Calculated properties

WHfS4 (P-6m2) was studied in HSE06+D3(BJ), where its calculated band gap equals 0.0 eV.
Within SCAN+rVV10, NiCuCl6 (R-3) is found to have a calculated band gap of 0.0 eV.
Within DFT-PBEsol, TaCr2BC (Pmc2_1) (in the unit cell of TaMo2BC) is found to have a calculated band gap of 0.0 eV.
Within HSE06+D3(BJ), Ti2ZrS2Se4 (P3m1) is found to have a calculated band gap of 0.5 eV.